Compound & Space group & System & Theory & Remark & Result \\
\hline
intermetallic Mg2CuAl & - & film, in (0001) orientation,, slab thickness of about 13 Å, indexed in the ordered cell, Mg atoms nearest the surface replaced with Zn & HISS & - & near-Fermi-level density of states (DOS, window half-width ≈ 0.2 eV) 0.245 states/eV per atom \\
intermetallic V5Mo4Rh & P4/mmm & - & DFT-r2SCAN & - & near-Fermi-level density of states (DOS, window half-width ≈ 0.2 eV) 0.733 states/eV per atom \\
intermetallic LaTiPt2Zn(100) surface & I-4m2 & 8.1 Å thick layer & vdW-DF3-opt2 & - & near-Fermi-level density of states (DOS, window half-width ≈ 0.2 eV) 1.125 states/eV per atom \\
intermetallic Cu5Al(10-10) surface & P-62m & 7.6 Å thick layer & DFT-PBEsol & - & near-Fermi-level density of states (DOS, window half-width ≈ 0.2 eV) 0.339 states/eV per atom \\
L1₂-ordered AgPt3(311) surface & - & 4.8 Å thick layer & HSEsol & - & near-Fermi-level density of states (DOS, window half-width ≈ 0.2 eV) 0.518 states/eV per atom \\
intermetallic MgZrAg(101) surface & P4/nmm & 12.6 Å thick layer & rMS-RPBEl & - & near-Fermi-level density of states (DOS, window half-width ≈ 0.2 eV) 0.579 states/eV per atom \\
barium scandium iridium oxide (BaScIrO6) & P312 & - & r2SCAN+rVV10 & - & near-Fermi-level density of states (DOS, window half-width ≈ 0.2 eV) 0.509 states/eV per atom; spin polarisation of the electronic states near the Fermi level 99.96 %; maximum local spin moment 0.908 μ_B \\
intermetallic ScZr8 & - & film, in (10-10) orientation,, ~7 Å thick ({11-20} of the parent hexagonal lattice), outermost Zr replaced by Ta & WC & - & near-Fermi-level density of states (DOS, window half-width ≈ 0.2 eV) 1.895 states/eV per atom \\
calcium palladium indium germanide (Ca3Pd2In3Ge) & P-62m & (10-10) slab, 13.1 Å thick layer & DFT-PBEsol & - & near-Fermi-level density of states (DOS, window half-width ≈ 0.2 eV) 0.403 states/eV per atom \\
Fe2Co3Ge & P-3m1 & (10-10) surface, 10.3 Å film & DFT-PBEsol & - & near-Fermi-level density of states (DOS, window half-width ≈ 0.2 eV) 0.679 states/eV per atom; spin polarisation of the electronic states near the Fermi level -33.23 %; maximum local spin moment 2.954 μ_B \\
Ag3TeSe4(010) surface & Pmn2_1 & 14.5 Å thick layer & DFT-PBEsol & - & near-Fermi-level density of states (DOS, window half-width ≈ 0.2 eV) 0.659 states/eV per atom \\
MgSc4Zr & P4/mmm & (110) surface, 11.3 Å film & WC & - & near-Fermi-level density of states (DOS, window half-width ≈ 0.2 eV) 1.692 states/eV per atom \\
intermetallic Zr4CoGa(110) surface & P4/mcc & 9.2 Å thick layer & HSE12s & - & near-Fermi-level density of states (DOS, window half-width ≈ 0.2 eV) 0.906 states/eV per atom \\
L21 SnNiRh2 & - & - & DFT-HSE06 & - & near-Fermi-level density of states (DOS, window half-width ≈ 0.2 eV) 0.846 states/eV per atom; spin polarisation of the electronic states near the Fermi level -85.18 %; maximum local spin moment 1.135 μ_B \\
niobium palladium silicide (Nb2PdSi2) & P4/mbm & (100) slab, 9.6 Å thick layer & DFT-PBEsol & - & near-Fermi-level density of states (DOS, window half-width ≈ 0.2 eV) 0.800 states/eV per atom \\
copper germanide(311) surface & Pm-3m & 11.0 Å thick layer & DFT-PBEsol & - & near-Fermi-level density of states (DOS, window half-width ≈ 0.2 eV) 0.338 states/eV per atom \\
zirconium titanium chromium nitride (Zr2Ti2CrN5) & I4mm & - & MS-B86bl & not the ground state & near-Fermi-level density of states (DOS, window half-width ≈ 0.2 eV) 0.353 states/eV per atom; spin polarisation of the electronic states near the Fermi level -6.29 %; maximum local spin moment 2.695 μ_B \\
Mg6Pt2Ag & P-3m1 & (10-10) surface, 8.0 Å film & WC & doubtful & near-Fermi-level density of states (DOS, window half-width ≈ 0.2 eV) 0.375 states/eV per atom \\
PrB4 & P4/mbm & (100) surface, 7.1 Å film & DFT-PBEsol & - & near-Fermi-level density of states (DOS, window half-width ≈ 0.2 eV) 1.439 states/eV per atom; spin polarisation of the electronic states near the Fermi level 77.69 %; maximum local spin moment 1.965 μ_B \\
TaSi2C3(110) surface & Cmc2_1 & 14.8 Å thick layer & DFT-HSE06 & - & near-Fermi-level density of states (DOS, window half-width ≈ 0.2 eV) 0.249 states/eV per atom \\
intermetallic Sc3Pt2Sn3(10-10) surface & P-62m & 6.4 Å thick layer & DFT-PBEsol & - & near-Fermi-level density of states (DOS, window half-width ≈ 0.2 eV) 0.603 states/eV per atom \\
intermetallic RuRh4Al5 & P4/mmm & - & optPBE-vdW & - & near-Fermi-level density of states (DOS, window half-width ≈ 0.2 eV) 0.228 states/eV per atom \\
intermetallic RuRh2Pt(100) surface & I-4m2 & 7.6 Å thick layer & TM & - & near-Fermi-level density of states (DOS, window half-width ≈ 0.2 eV) 1.732 states/eV per atom \\
intermetallic Ca2PtAu(010) surface & Amm2 & 7.8 Å thick layer & DFT-r2SCAN & - & near-Fermi-level density of states (DOS, window half-width ≈ 0.2 eV) 0.359 states/eV per atom \\